Calculated properties

r2SCAN0 run on Mg2Si [Fm-3m] finished: TO(Γ) frequency = 288 cm-1 [measured: zone-centre TO phonon = 278 cm⁻¹ (infrared absorption maximum)]
RPBE run on monoclinic KLuW2O8 (KLuW) [#15] (remark: the highest polar mode's) finished: TO(Γ) frequency = 884 cm-1
HSE06 run on t-sodium tetrathiophosphate (remark: the highest polar mode's) finished: TO(Γ) frequency = 576 cm-1
PBEsol run on geikielite (magnesium metatitanate) [#148] (remark: the highest polar mode's) finished: TO(Γ) frequency = 699 cm-1
HSEsol run on orthorhombic palladium diselenide [#61] (remark: the highest polar mode's) finished: TO(Γ) frequency = 274 cm-1
HSE06+D3 run on rutile MgF2 [P42/mnm] (remark: the highest polar mode's) finished: TO(Γ) frequency = 464 cm-1
PBE0 run on monoclinic GaTe [C2/m] (remark: the highest polar mode's) finished: TO(Γ) frequency = 276 cm-1
BLYP run on cubic perovskite strontium titanium oxide (remark: the highest polar mode's) finished: TO(Γ) frequency = 497 cm-1
r2SCAN+D4 run on cubic LiH (lithium hydride) [#225] finished: TO(Γ) frequency = 609 cm-1 [measured: zone-centre TO phonon = 590 cm⁻¹ (6Li isotope, infrared reflectivity)]
PBE+U run on monoclinic zinc tungsten oxide (remark: the highest polar mode's) finished: TO(Γ) frequency = 822 cm-1
r2SCAN run on cubic NiO (nickel monoxide) [#225] finished: TO(Γ) frequency = 385 cm-1 [measured: zone-centre TO phonon = 401 cm⁻¹ (NaCl type)]
r2SCAN+D3 run on rock-salt barium monoxide [#225] finished: TO(Γ) frequency = 110 cm-1 [measured: zone-centre TO phonon = 132 cm⁻¹ (cubic)]
r2SCAN+D3 run on LiF (lithium fluoride) finished: TO(Γ) frequency = 339 cm-1 [measured: zone-centre TO phonon = 308 cm⁻¹ (table mostly at 300 K)]
rev-vdW-DF2 run on cubic diamond (carbon) finished: TO(Γ) frequency = 1296 cm-1, ωLO(Γ) = 1296 cm-1 [measured: zone-centre TO phonon = 1332 cm⁻¹ (diamond, 300 K, Raman), zone-centre LO phonon = 1333 cm⁻¹ (diamond, 300 K)]
PBE0 run on 1T-platinum(IV) sulfide [#164] (remark: it relaxed far from the starting structure; the highest polar mode's) finished: TO(Γ) frequency = 348 cm-1
r2SCAN+D3 run on orthorhombic tritantalum pentanitride (remark: the highest polar mode's) finished: TO(Γ) frequency = 862 cm-1
PBEsol run on rock-salt AgF [Fm-3m] finished: TO(Γ) frequency = 189 cm-1 [measured: zone-centre TO phonon = 5.1 THz (NaCl structure)]
SCAN run on CaO (calcia) finished: TO(Γ) frequency = 287 cm-1 [measured: zone-centre TO phonon = 286 cm⁻¹ (cubic, infrared reflectance)]
r2SCAN run on ErPO4 [I41/amd] (remark: the highest polar mode's) finished: TO(Γ) frequency = 1061 cm-1
HSE06+D3 run on cubic SrF2 [Fm-3m] finished: TO(Γ) frequency = 222 cm-1 [measured: zone-centre TO phonon = 217 cm⁻¹ (fluorite, infrared-active F1u mode)]
revPBE run on NaCl-type indium(II) telluride finished: TO(Γ) frequency = 70.8 cm-1
r2SCAN+rVV10 run on cubic boron monoarsenide finished: TO(Γ) frequency = 701 cm-1 [measured: zone-centre TO phonon = 704 cm⁻¹ (zincblende, 11B-dominated mode in natural-isotope BAs, no LO-TO splitting observed, Raman spectroscopy)]
OFR2 run on zinc-blende mercuric telluride finished: TO(Γ) frequency = 106 cm-1 [measured: zone-centre TO phonon = 14.63 meV (zinc blende, 290 K, neutron scattering)]
BEEF-vdW run on nantokite (cuprous chloride) finished: TO(Γ) frequency = 109 cm-1 [measured: zone-centre TO phonon = 165 cm⁻¹ (γ)]